Simulation summary

MgZnCdO3 (magnesium zinc cadmium oxide) (#8); PBE (remark: doubtful: it includes the strain energy of another functional's geometry); energy of mixing from MgZn2O3 and MgCd2O3 in the Cm structure 2.362 meV/atom
chalcopyrite cadmium germanium arsenide, (110) slab, film thickness 6.4 Å; r²SCAN; electron affinity 4.7 eV
TaNb3PN3 (Pm), neutral P-on-N antisite (site 1 of 3), 32-atom cell; r2SCAN+D3(BJ) (remark: doubtful: the average over energy may be far from the value at the Fermi level itself, and can even change the other way); density of states within about 0.4 eV of the Fermi level 0.129 states/eV per atom
Hf2Zr2Se3S5, isolated sheet; BLYP (remark: doubtful: it includes the strain energy of another functional's geometry); energy of mixing from HfZrSe4 and HfZrS4 as such sheets 1.730 meV/atom
YZrCl2 (yttrium zirconium chloride), neutral zirconium-site vacancy (VZr) in a sheet, 36-atom simulation cell, with respect to the elemental phases; PBE; formation energy 2.5 eV
Hf2Zr4C3N3 (#12); PBE; lattice constant a 10.37 Å; lattice constant b 4.629 Å; lattice constant c 6.563 Å; density 8.889 g/cm³; mean distance to the nearest neighbour 2.289 Å; β of the conventional cell 108.4 °
HfTiO4 (P21/m), (010) surface, 3.6 Å film; PBEsol; electron affinity 4.3 eV
Th2N2Se (#139), substitutional arsenic impurity at the selenium site (AsSe), on 1 of 5 sublattice sites; SevenNet-0 (machine-learned potential); substitution energy 2.0 eV
Ca3VCAs2 (#187); PBE; lattice constant a 3.757 Å; lattice constant c 12.88 Å
chalcopyrite copper indium diselenide (#122), (110) slab, film thickness 8.3 Å; PET-OMat-S+D3(BJ) (machine-learned potential); surface energy 0.6 J/m2
TiSiO4 (titanium orthosilicate) (#31), (100) slab, film thickness 7.1 Å; PBE; surface energy 1.6 J/m2
SO6I2 (#15), isolated sheet, thickness of 2 layers; PET-OMat-S+D3(BJ) (machine-learned potential); cleavage energy 0.2 J/m2
InN (indium nitride), substitutional carbon impurity at the nitrogen site (CN), x_C = 5.56%; LDA; calculated gap between filled and empty levels 0.000 eV
ordered Mg0.5Zn0.5F2 (#65), (100) slab, film thickness 6.7 Å; PBE; ionization potential 9.2 eV
Mo (molybdenum), (001) slab, film thickness 9.4 Å; WC (remark: doubtful: it includes the strain energy of another functional's geometry); surface energy 3.6 J/m2 [experiment: Mo (Im-3m): mean surface energy = 2.6 J/m²]
ordered In0.8Ga0.2Sb (#160), substitutional tellurium impurity at the antimony site (TeSb) (site 3 of 5), x_Te = 20%; PBEsol (remark: doubtful); density of states within about 0.4 eV of the Fermi level 0.277 states/eV per atom
AlPO4 (I-4), neutral Cu interstitial, under -1.5% of biaxial strain in the (001) plane, 48-atom cell; PBEsol; calculated widest gap near the Fermi level 1.204 eV; calculated gap between filled and empty levels 0.310 eV [experiment: undoped AlPO4 (phase not stated): optical gap = 8.1 eV]
CaSO4 (calcium sulfate) (#216), (110) slab, film thickness 9.0 Å; PBE; electron affinity 2.6 eV
InGaPAs (#8), (010) slab, film thickness 4.1 Å; PBE+D3; calculated smallest direct gap 1.960 eV
rock-salt strontium sulfide, (110) slab, film thickness 10.7 Å; PBE; calculated smallest direct gap 1.960 eV [experiment: bulk SrS (NaCl structure, Fm-3m): smallest direct gap = 4.83 eV (2 K, at X)]
ordered Mg0.25Zn0.75O (#38), (010) slab, film thickness 3.8 Å; rigid-ion Morse (force field) (remark: doubtful: the cell's symmetry or starting geometry may have kept it from a lower structure); surface energy 3.0 J/m2
PdPt3S3Te (#6), substitutional iron impurity at the platinum site (FePt) (next to 2 S and 2 Te), x_Fe = 16.7%; PBEsol (remark: doubtful); lattice constant a 6.276 Å
Pt3PdSi2 (platinum palladium silicide) (#21), substitutional gold impurity at the palladium site (AuPd), on 1 of 4 sublattice sites; PBE; density of states within about 0.4 eV of the Fermi level 0.307 states/eV per atom
ZrTiO4 (P2/c); PBEsol; formation energy -3.3 eV/atom [experiment: ZrTiO4 (Pbcn): formation enthalpy = -2024.1 kJ/mol, or -3.4964 eV/atom (298 K)]